DFT results

According to r2SCAN+rVV10, the band of the C-H stretch of CH bonded to two C and Ru (mixed with the antisymmetric C-H stretch of CH3 bonded to C; one mode per cell) at the reacting site after the step O-H* + Ru(EtCp)(dmpd) → O-Ru(dmpd)* + EtCpH (dmpd = 2,4-dimethylpentadienyl) on α-cristobalite SiO2(101) surface with 4.9 single silanol groups per nm² (1.6 nm² supercell) (remark: the product may have lower forms) has a mean length of the stretching bonds of 1.089 Å, a Cartesian force constant between the bond's two atoms (along the bond) of 31.0 eV/Å² and a share of the named motion in the band of 56 %.